* Al-doped 4H-SiC (10^20.2 cm⁻³) grown at 2200 °C with an anion share of 0.8: r2SCAN log₁₀(p/cm⁻³) 19.77, log₁₀(solubility/cm⁻³) 20.62, supersaturation in energy terms -0.451 eV